DFT results

crystal  symmetry  case  method  remark  surface formation energy [J/m2]
ZrPd7As2  I4/mmm  (100) surface, 6.1 Å film  HSE06 hybrid DFT  doubtful: it includes the strain energy of another functional's geometry  1.3